Calculated properties

## c-BN, nearest-neighbor C_{B}–C_{B} pair, charge +1, spin 1/2, about Cs symmetry, nucleus: B with 4 N at 1.54 to 1.60 Å, 2.55 Å from the atom with the most spin, mean of 2 alike
r2SCAN on HSE06 geometries results
remark: in a test radical the isotropic part was over 25% off the all-electron value
a_iso(¹¹B): 6.27 MHz
axial part b of the boron-11 hyperfine tensor (where A∥ = a + 2b): 1.23 MHz